Simulation summary

At the r2SCAN level, ZrNi<sub>2</sub>B<sub>2</sub> (I4/mmm) shows a ΔE<sub>f</sub> of -0.67 eV per atom.
When Al2Te3 (phase not stated) is measured, the formation enthalpy is -318.8 kJ/mol (298 K). According to r2SCAN+D4, Al2Te3 (R-3m) has a ΔE<sub>f</sub> of -0.42 eV per atom.